{"formula": "Cu2CdSnSe2S2", "sg": "Fmm2", "case": "(1 0 0) facet, terminated by Cu2Se2 over CdSnS2, from the bulk band edges", "xc": "HSE06", "ionization energy [eV]": 6.17}
{"formula": "BaMgF4", "sg": "Cmcm", "case": "(1 0 0) facet, terminated by BaMgF4 over BaMgF4, from the bulk band edges", "xc": "r2SCAN", "ionization energy [eV]": 7.29}
{"formula": "double perovskite Bi2NiMnO6", "sg": "P2_1/c", "case": "(0 1 0) facet, terminated by O over O and Bi, from the bulk band edges", "xc": "HSE06", "ionization energy [eV]": 6.12}
{"formula": "phenakite-type Li2BeF4", "case": "(21-31) facet, terminated by Li over Li and 3 F, from the bulk band edges", "xc": "r2SCAN", "ionization energy [eV]": 9.16}
{"formula": "Ba3Zn6Si4TeO20", "sg": "C2/m", "case": "(1 0 0) facet, terminated by 2 O over O, from the bulk band edges", "xc": "r2SCAN", "ionization energy [eV]": 7.34}
{"formula": "type-I clathrate Si", "sg": "Pm-3n", "case": "(2 1 1) facet, terminated by half a layer of Si over Si, Si, 3 Si and 2 Si, from the bulk band edges", "xc": "r2SCAN", "ionization energy [eV]": 5.54, "observed": "Si (phase not stated): ionisation energy 5.15 eV (single crystal, cleaved surface, high-resistivity range, photoelectric threshold)"}
{"formula": "BaInGaF6", "sg": "P3m1", "case": "(11-22) facet, terminated by half a layer of F over InF, from the bulk band edges", "xc": "r2SCAN", "ionization energy [eV]": 5.71}
{"formula": "AgPdF6", "sg": "P-1", "case": "(0 0 1) facet, terminated by half a layer of Ag over 3 F, from the bulk band edges", "xc": "r2SCAN", "ionization energy [eV]": 8.32}
{"formula": "SrVO2(PO4)", "sg": "P2_1/c", "case": "(0 0 1) facet, terminated by O over Sr, from the bulk band edges", "xc": "HSE06", "ionization energy [eV]": 8.45}
{"formula": "BaCa2Si3O9", "sg": "P-1", "case": "(010) surface, ending in O (out of SiO) over BaO, Si (out of SiO) and O, from the bulk band edges", "xc": "HSE06", "ionization energy [eV]": 7.50}
{"formula": "ZnInGaTeSe3", "sg": "P1", "case": "(0 0 1) facet, terminated by half a layer of Ga over Te, from the bulk band edges", "xc": "r2SCAN+rVV10", "ionization energy [eV]": 5.59}
{"formula": "Cu3Sn(PO4)4", "sg": "Pm", "case": "(1 0 0) facet, terminated by 3 O over Cu, from the bulk band edges", "xc": "HSE06", "ionization energy [eV]": 8.82}
{"formula": "trigonal Te", "case": "(11-20) facet, terminated by Te over 2 Te, from the bulk band edges", "xc": "HSE06", "ionization energy [eV]": 5.01, "observed": "Te (P3121): ionisation energy 4.9 eV (photoemission threshold)"}
{"formula": "Cd2P2O7", "sg": "P-1", "case": "(0 1 0) facet, terminated by half a layer of O over O, from the bulk band edges", "xc": "HSE06", "ionization energy [eV]": 8.80}
{"formula": "Zr2N2S", "sg": "P-3m1", "case": "(10-10) surface, ending in half a plane of S over ZrN, from the bulk band edges", "xc": "r2SCAN", "ionization energy [eV]": 5.71}
{"formula": "ordered Mg0.5Zn0.5SiAs2", "sg": "I-4", "case": "(1 1 0) facet, terminated by As over ZnSi, from the bulk band edges", "xc": "HSE06", "ionization energy [eV]": 5.63}
{"formula": "Cu2CdGeTeSe3", "sg": "Cm", "case": "(1 1 0) facet, terminated by half a layer of Te over Cu, from the bulk band edges", "xc": "r2SCAN+rVV10", "ionization energy [eV]": 5.35}
{"formula": "rock-salt MgO", "case": "(1 1 0) facet, terminated by half a layer of MgO over MgO, from the bulk band edges", "xc": "r2SCAN", "ionization energy [eV]": 5.56, "observed": "MgO (Fm-3m): ionisation energy 6.7 eV (MIES)"}
{"formula": "Ag2Ga2Se3S", "sg": "C2", "case": "(110) surface, ending in S over Ga, from the bulk band edges", "xc": "r2SCAN", "ionization energy [eV]": 5.90}
{"formula": "ordered Cu2Cd0.5Zn0.5SnS4", "sg": "P-42m", "case": "(1 1 0) facet, terminated by Cu4S4 over CdZnSn2S4, from the bulk band edges", "xc": "r2SCAN", "ionization energy [eV]": 5.69}
{"formula": "Ba2MgSeO6", "sg": "Fm-3m", "case": "(2 1 0) facet, terminated by half a layer of Ba2O2 over O, from the bulk band edges", "xc": "r2SCAN", "ionization energy [eV]": 4.82}
{"formula": "AlWO4", "sg": "Cmmm", "case": "(0 1 0) facet, terminated by O over AlWO2, from the bulk band edges", "xc": "r2SCAN+U", "ionization energy [eV]": 6.58}
{"formula": "Cs2NaAl3F12", "sg": "R-3m", "case": "(0001) facet, terminated by half a layer of Na over Cs, from the bulk band edges", "xc": "r2SCAN", "ionization energy [eV]": 7.07}
{"formula": "Sr3LaRhO6", "sg": "R-3c", "case": "(10-11) facet, terminated by half a layer of Rh over O, from the bulk band edges", "xc": "r2SCAN", "ionization energy [eV]": 4.04}